Simulation summary

With ωB97M-V/SMD//B3LYP-D4, we obtain for the transformation of HF plus Zr(OH)(OSiH3)3 into SiH3(OH) plus ZrF(OH)(OSiH3)2 under aqueous conditions (1 mol dm⁻³ in pure water, undissociated forms, no explicit solvent) (remark: checked against only a few measurements; the continuum hydrates HF too weakly) a Gibbs energy of reaction at 25 °C of -35.4 kJ/mol and an electronic energy of reaction of -33.1 kJ/mol.

Calculations on the aq. reaction forming SiF(OH)3 plus GeH(SiH3)3 from HF plus Si(OH)3(Ge(SiH3)3) (1 mol dm⁻³ in pure water, undissociated forms, no explicit solvent) with r2SCAN-D4/SMD//B3LYP-D4 (remark: checked against only a few measurements; the continuum hydrates HF too weakly) yield a Gibbs energy of reaction at 25 °C of -133.9 kJ/mol.